Calculated properties

Within r2SCAN, monoclinic LaYTaNbO8 (P2) ((001) in-plane biaxial strain of +1.5%) is found to have a calculated direct gap Eg,dir of 4.193 eV. Within optB88-vdW, a 2D sheet of InS is found to have a valence band maximum below the vacuum level of 6.7 eV. Within PBEsol+D3, ZnGa2S4 (Fd-3m) (remark: doubtful: it includes the strain energy of another functional's geometry) is found to have a total energy with respect to the I-4 structure of 67.23 meV atom⁻¹. Within RPBE, fcc Co is found to have a magnetic moment of 1.7 Bohr magnetons per atom. When it is measured, the saturation moment per atom is 1.7 μB (fcc, approximate value). Within PBE+D3(BJ), HfSn3S7Se (Pm) (-1% uniaxial strain along [100]) is found to have a longest S–X distance (X = first-shell neighbor) of 2.674 Å and a mean lateral strain ε_lat of 0.252 %. Within PET-OMat-S (machine-learned potential), orthorhombic W2MoO9 (Cmmm) is found to have a wavenumber of the lowest-lying optical phonon at the Brillouin zone centre (negative if imaginary) of -323.8 1/cm. monoclinic HfSnTe4 (P2/m) was studied in rev-vdW-DF2, where its cell volume per atom equals 32 Å³/atom. cubic ordered Sn0.375Si0.125Ge0.5 (P-43m) was studied in PBEsol, where its density of states N(E) averaged over approximately EF ± 0.2 eV equals 0.030 states/eV per atom. Within SevenNet-l3i5 (machine-learned potential), rhombohedral CaRu2HfO6 (R32) is found to have a formation energy from the elements of -1.8 eV/atom. rhombohedral Be2Zn3Se2Te3 (R3m) was studied in PBE, where its elastic tensor component C13 equals 28.41 GPa, its elastic tensor component C33 equals 111.5 GPa, its elastic tensor component C44 equals 24.66 GPa, its Voigt-Reuss-Hill Poisson ratio ν_VRH equals 0.274, its longitudinal wave velocity of the polycrystalline aggregate equals 4.173 km/s and its isotropic aggregate VS equals 2.329 km/s. trigonal ordered W0.25Mo0.75N (P-3m1) was studied in PET-OMAD-S (machine-learned potential), where its Hill shear modulus equals 180.9 GPa, its Hill Young's modulus EH equals 463.2 GPa, its elastic tensor component C11 equals 539.1 GPa, its elastic tensor component C12 equals 235.1 GPa, its elastic tensor component C13 equals 241.6 GPa and its elastic tensor component C33 equals 668.1 GPa. orthorhombic TaMnB2 (Amm2) was studied in PBEsol, where its formation energy from the elements equals -0.6 eV/atom.